First-principles data

* lithium fluorosulfonate (space group C2/m, no. 12), +0.75% isotropic strain within the (001) plane: HSE06+D3(BJ) lowest zone-center optical phonon frequency (negative if imaginary) 13.95 cm-1
* lithium hexafluoroplumbate (space group P3̄1m, no. 162): DFT-HSE06 calculated direct gap Eg,dir 5.345 eV
* FeOsRhGe (space group F-43m): SevenNet-0 (machine-learned potential) lowest zone-center optical phonon frequency (negative if imaginary) 15.72 cm-1
* Ga5P2AsSb2 (space group I-4m2): DFT-HSE06 cell volume per atom 24.1 Å3/atom